Simulation summary

gas-phase ion-pair dissociation e⁻ + YCl2Br → YCl2⁺ + Br⁻ + e⁻ | CCSD(T)//ωB97X-D3(BJ) (remark: not checked against measurements) | thermochemical threshold energy at 0 K: 8.02 eV
amorphous In-Ga-Zn oxide (In:Ga:Zn = 1:3:2), Ga atom (neighbours O at 1.83, 1.83, 1.92 and 2.02 Å; nearest metal Zn at 2.89 Å; 2.49 Å from the defect) at an O vacancy (charge +2; the missing O was bonded to 1 In and 3 Ga; nearest metals Ga at 2.2 Å, In at 2.3 Å, Ga at 2.5 Å, Ga at 2.6 Å and Ga at 3.0 Å) | HSE06 on r2SCAN geometries (remark: such values missed their lab check; a learned potential made the glass; the sign means little, as η is near 1) | quadrupole coupling C_Q of ⁷¹Ga: 32.3 MHz | field-gradient asymmetry η: 0.95
gas-phase dissociative ionization e⁻ + BF3(NCMe) → BF3⁺ + MeCN + 2 e⁻, NCMe: acetonitrile | CCSD(T)//ωB97X-D3(BJ) (remark: not checked against measurements) | thermochemical threshold energy at 0 K: 15.91 eV
ZnInGaO4 (space group No. 160), ordered model, averaged over directions | HSE06 (partly with r2SCAN force constants) + Boltzmann transport (3- and 4-phonon scattering) (remark: not checked against measurements; the real, disordered material conducts heat much less well) | lattice thermal conductivity at 300 K (isotopically pure): 25.9 W/(m K)